First-principles data

the reaction CH3OH* → CH2OH* + H* on Mo/Si-terminated tetragonal MoSi2(110) was studied in rev-vdW-DF2 (remark: not checked against measurements), where its reaction energy at infinite separation of the adsorbed species equals 0.48 eV.
Within r²SCAN+rVV10, the band of the Hf-O stretch of OH bonded to Hf and In (mixed with the symmetric In-C stretch of CH3 bonded to In; In-O stretch of OH bonded to Hf and In; one mode per cell) at the reacting site after the step O-H* + InMe3 → O-InMe2* + CH4 on hydroxylated monoclinic HfO2(-111) with terminal and bridging OH densities of 2.3 and 2.3 nm⁻² respectively (1.3 nm² cell) (remark: noisy force constants; the product may have lower forms; less sure, as it couples to atoms that were held) is found to have a proportion of the band due to the named motion of 56 %.
Within ωB97M-V with measured sublimation enthalpies, the reaction Ni(acac)2(g) + SiH(CH3)3(g) → Ni(s) + SiH3OC(CH3)(CHC(CH3)(O))(g) + 7/2 C2H4(g) + CO2(g) (acac: acetylacetonate) (remark: this method missed its lab check) is found to have a ΔH_298K for the reaction of 3.01 eV.
Within PBEsol ΔSCF on r²SCAN+rVV10 geometries, an N atom (in C8H25N4Zr; bonded to 2 C and Zr; accepting an H bond from O; one of 3 alike) of reacted Zr(NMe2)4 (turned into C8H25N4Zr (with H from the slab, on O)) on β-Si3N4(0001) termination carrying 6.0 OH + 6.0 NH per nm² (coverage 0.67 per nm²) (remark: not checked against measurements; the surface is metastable, as it has a lower form; other products may be lower) is found to have a N 1s CLS (reference: N coordinated to 2 C and 1 Zr in a free Zr(NMe2)4 molecule) of 0.49 eV.
An F atom (in C5HF6O2; bonded to C; one of 5 alike) of reacted hexafluoroacetylacetone (enol) (split into C5HF6O2 (on Y) and H (on O)) on adsorbate-free Y2O3(111) in the bixbyite structure (coverage 0.52 per nm²) was studied in HSE06 ΔSCF on r²SCAN+rVV10 geometries (remark: not checked against measurements; other products may be lower), where its core-level F 1s binding-energy shift (relative to F bonded to C in gaseous Hhfac, a weighted mean over 6 such atoms) equals -0.29 eV.
the reaction Al(C2H5)F2* → Al(C2H5)F* + F* on Al-terminated Ni2Al3(10-11) was studied in r²SCAN+rVV10//rev-vdW-DF2 (remark: the same calculation in rev-vdW-DF2 missed its lab check), where its intrinsic activation energy of the surface step, from the adsorbed reactant equals 0.60 eV and its transition-state energy relative to the gas-phase reactant equals -2.02 eV.
Hf-site Ce in ordered Hf0.5Zr0.5O2 (Cmmm, No. 65) was studied in r²SCAN with HSE06 band edges (remark: not checked against measurements), where its ZPL energy for hole capture by the -1 charge state equals 3.55 eV, its Franck–Condon shift for hole capture at charge -1 equals 1.07 eV, its avg. phonon energy (h⁺ capture at q = -1) equals 78 meV, its lower bound to the Huang-Rhys S factor for hole capture at a centre in charge state -1 equals 13.7, its ΔE_b (classical, nonradiative hole capture, q = -1) equals 1.44 eV and its emission bandwidth at room temperature for hole capture by a center of charge -1 equals 0.71 eV.
Si (Fd-3m) with Ti on 3.12% of the Si sites (1.5×10²¹ cm⁻³) (periodic array of neutral dopants, at the undoped r2SCAN lattice, no spin-orbit coupling) was studied in TASK on r²SCAN geometries (remark: the same calculation in HSE06 missed its lab check; other states lie between the host-like edges), where its calculated change in the gap between the host-like VBM and CBM on doping equals 0.016 eV.
The reaction SiH2Cl* → SiH2* + Cl* (decomposition of an adsorbed fragment; the group's Cl moves to a surface Si atom that is three or more bonds from its site, and its Si atom bonds to a surface Si atom that is two bonds from its site) at the two atoms of one dimer (Si-SiH2Cl and Si-Cl) on otherwise clean Si(001)-2×1 (2.36 nm² cell) was studied in transition-state theory on HSE06-D3(BJ)//r²SCAN+rVV10 (remark: r2SCAN+rVV10 missed its lab check on barriers; a state with two lone dangling bonds may have a lower, spin-polarized form; the reference surface relaxed to a lower form), where its log10 of the rate coefficient for crossing the barrier, in s⁻¹, at 400 °C equals 7.7, its log10 of the rate coefficient for crossing the barrier, in s⁻¹, at 600 °C equals 8.6 and its log10 of the rate coefficient for crossing the barrier, in s⁻¹, at 800 °C equals 9.2.
An O atom (of a hydroxyl; neighbours In at 2.22 Å (which has 5 O), In at 2.26 Å (5 O), In at 2.27 Å (6 O); H at 1.002 Å; 1.0 Å from the defect) at interstitial H (charge +1; as a hydroxyl; nearest metals In at 2.5 Å, In at 2.6 Å, In at 2.7 Å, In at 2.8 Å and Zn at 2.9 Å) in amorphous indium zinc oxide with an atomic In:Zn ratio of 5:1 was studied in HSE06 on r²SCAN geometries (remark: such values missed their lab check; a learned potential made the glass), where its electric quadrupole coupling constant C_Q of the O-17 nucleus equals -4.10 MHz and its EFG asymmetry parameter η equals 0.74.
Within r2SCAN meta-GGA, wurtzite AlN with Ga on 16.7% of the cation sites and Lu on 16.7% of the cation sites (stress-free, one quasi-random Al32Ga8Lu8N48 cell, uniform polarization reversal through the layered hexagonal structure) (remark: the same calculation in r2SCAN+rVV10 missed its lab check; real films switch at far lower fields) is found to have an intrinsic coercive field for forward switching, from the steepest slope of the energy path of 28.6 MV/cm and a backward-switching intrinsic E_c, from the steepest gradient of the energy–polarization path of 29.0 MV/cm.
Within ωB97M-V/SMD//B3LYP-D4, Si-Br scission by HF2⁻ (aq., Si(SiH3)3-Br cluster for post-halogen-etch Si) (no further explicit waters, etchant at 1 mol/L, associative path) (remark: this method missed its lab check; with so few waters the separated reactants lie too high, so the etchant seems too reactive) is found to have a ΔG(separated reactants → intermediate adduct) at 25 °C of -33.0 kJ/mol and a Gibbs free energy change from the separated reactants to the product complex at 25 °C of -44.4 kJ/mol.
Within DFT-LDA, layered hexagonal (held flat) AlN with Mg on 16.7% of the cation sites and Hf on 16.7% of the cation sites (clamped to the wurtzite phase's (0001) plane at +3% biaxial strain, one quasi-random Al32Mg8Hf8N48 cell) (remark: not checked against measurements) is found to have an energy relative to the wz film of 52.8 meV per formula unit.
Within rev-vdW-DF2//r²SCAN+rVV10, the reaction Al* + F* + Htfac(g) → Al(tfac)* + HF(g) (tfac = trifluoroacetylacetonate) at the added Al atom (originally bonded to 5 F) on α-AlF3(01-12) with an added AlF3 monomer (1.92 nm² cell) (remark: not checked against measurements; a state may be metastable) is found to have a ΔE_uptake of the ligand of -0.44 eV.
A pair made of interstitial H and an Al-site vacancy in CuAl2 (copper dialuminide) (I4/mcm, No. 140) was studied in r2SCAN meta-GGA (remark: not checked against measurements), where its relative formation energy of H (most stable site = 0) under extreme Cu-rich conditions, at which a native defect forms at no energy cost equals 0.76 eV, its relative formation energy of H (most stable site = 0) under extreme Al-rich conditions, at which a native defect forms at no energy cost equals 1.20 eV and its E_f − E_f,min for H sites at mid-range chemical potentials equals 0.98 eV.
Within DFT (PBEsol), the band of the skeletal bend at CH bonded to two C, Ir and Pt (mixed with the skeletal bend at CH bonded to two C and Pt; the lower in wavenumber of 2 such; one mode per cell) at the reacting site after the step Pt(MeCp)Me3 → C9H15Pt* + H* (Pt(MeCp)Me3 dissociates at a C-H bond of the ring's methyl) on Ir(111) (clean) (1.0 nm² cell) (remark: not checked against measurements; the product may have lower forms) is found to have an infrared intensity I_⊥ (per cell, field perpendicular to the surface plane) of 0.0 km/mol.
The band of the antisymmetric Hf-N stretch of N bonded to two C and Hf (mixed with the rock of CH3 bonded to N; symmetric N-C stretch of CH3 bonded to N; one mode per cell) at the reacting site after the step S-H* + Hf(NMe2)4 → S-Hf(NMe2)3* + HNMe2 on Ge(100)-(2×1) surface made up of H–Ge–Ge–SH dimers with all SH groups on one side of the row (1.3 nm² cell) was studied in DFT (PBEsol) (remark: the product may have lower forms), where its mean bond distance of the stretching bonds equals 2.010 Å.
C on N's site at the threading screw (c-type) dislocation in AlN (P63mc) (Burgers vector [0001], line along [0001], lowest core structure found, one defect per 10.0 Å of line) was studied in r2SCAN meta-GGA (remark: this method missed its lab check in Si), where its binding energy to the dislocation (positive = attractive) at a Fermi level 1.18 eV above the VBM equals 3.87 eV and its binding energy to the dislocation (positive = attractive) at a Fermi level 3.33 eV above the VBM equals 1.54 eV.
the transition state of the gas-phase ligand exchange RhF6 + In(CH3)3 → Rh(CH3)F5 + In(CH3)2F (quartet path, step 2 of 2) was studied in ωB97X-D3(BJ), where its In-F bond distance (bond that forms during the reaction) equals 2.02 Å and its MBO(In–F) for the bond formed during the reaction equals 0.58.
Co substituting for Mo next to O substituting for S in free-standing single-layer 2H-MoS2 was studied in r²SCAN+rVV10 (remark: a lower bound, as the guest's own compounds aren't counted; not checked against measurements), where its E^f[X⁰] in the Mo-rich limit, with μ(Co) from hcp Co and μ(O) from O2(g) equals 1.23 eV and its E^f[X⁰] in the S-rich limit, with μ(Co) from hcp Co and μ(O) from O2(g) equals -0.16 eV.
The reaction F(g) → F(surface) on Rh(100) + 0.9 F/nm² (adsorbed on the bare surface) (1.15 nm² cell) was studied in RPBE//r²SCAN+rVV10 (remark: r2SCAN+rVV10 missed its lab check), where its coverage-averaged reaction energy, 0 → this coverage equals -3.48 eV.
Pd2Al3 (P-3m1, No. 164) was studied in PBEsol on rescaled r²SCAN geometries (remark: not checked against measurements), where its bulk Sharvin conductance per unit area in the [2-1-10] direction at room temperature equals 0.558 ×10¹⁵ S/m².
The reaction Ti-O + NH3 → Ti-NH2 + H-O of one molecule with one Ti-O bond in amorphous SrTiO3 network (at one 1.77 Å bond picked for a low transition state, with the attacked Ti bonded to 5 O, and the leaving O to 1 Ti and 3 Sr at angles of 91°, 100° and 147° to the bond) was studied in r²SCAN+rVV10 (remark: barely checked against measurements; a learned potential made the glass; other bonds change too; probably about 0.2 eV too low, to judge by coupled cluster on molecules; the search is unsure in glasses with a metal; the attacked bond doesn't fully break), where its transition state energy E_TS (referenced to the free gas and pristine glass) equals 0.48 eV.
An ordered monolayer of the carboxylic acid C8H8O2 (R-COOH → RCOO* + H*, R = benzyl, H* on a surface anion) on clean (10-10) facet of GaN (3.04 molecules per nm², 1 per cell) was studied in rev-vdW-DF2 (remark: this kind of calculation missed its lab check), where its ML thickness (top atom of uncoated substrate to top atom of film, leaving out H) equals 5.9 Å.